DFT results

| Compound | Symmetry | Theory | Cell volume per atom [Å^3/atom] |
|---|---|---|---|
| Nb₂Ti₂ZrN₅ | P-6m2, no. 187 | r2SCAN | 10.5 |